{"compound": "perovskite BaZrO3 with 1 Bi_Ba and 1 Na_Ba substitutions in 8 formula units", "system": "configuration: lowest-energy found, stress: none, space group: Pm, axes: pseudocubic (a ≤ b ≤ c)", "method": "r²SCAN+rVV10", "remark": "not checked against measurements; includes local shifts around the defects", "mean polar displacement of Zr along a [Å]": 0.000, "mean polar displacement of Zr along b [Å]": 0.046, "mean polar displacement of Zr along c [Å]": 0.054, "ionic polarization from formal charges [μC/cm²]": 14.8}
{"compound": "perovskite BaZrO3:Zn,La (1 Zn_Zr + 2 La_Ba per 8 f.u.)", "system": "lowest-energy configuration found, zero stress, space group P1, pseudocubic axes with a ≤ b ≤ c", "method": "LDA", "remark": "not checked against measurements; includes local shifts around the defects", "mean polar displacement of Zr along a [Å]": 0.007, "mean polar displacement of Zr along b [Å]": 0.011, "mean polar displacement of Zr along c [Å]": 0.027}
{"compound": "perovskite SrZrO3:Al,F (1 Al_Zr + 1 F_O per 8 f.u.)", "system": "lowest-energy configuration found, zero stress, space group P1, pseudocubic axes with a ≤ b ≤ c", "method": "PBEsol", "remark": "not checked against measurements; includes local shifts around the defects", "mean polar displacement of Zr along a [Å]": 0.000, "mean polar displacement of Zr along b [Å]": 0.007, "mean polar displacement of Zr along c [Å]": 0.033}
{"compound": "8-formula-unit perovskite BaZrO3 cell containing 1 Sc in place of Zr and 1 H on interstitial sites", "system": "configuration: lowest-energy found, stress: none, space group: Pm, axes: pseudocubic (a ≤ b ≤ c)", "method": "LDA", "remark": "not checked against measurements; includes local shifts around the defects", "mean polar displacement of Zr along a [Å]": 0.003, "mean polar displacement of Zr along b [Å]": 0.019, "mean polar displacement of Zr along c [Å]": 0.000, "ionic polarization from formal charges [μC/cm²]": 0.9}